{"compound": "Zn6SiGe2O12", "space_group": "P1", "method": "HSE06 hybrid DFT", "electron effective mass m* [m0]": 0.35}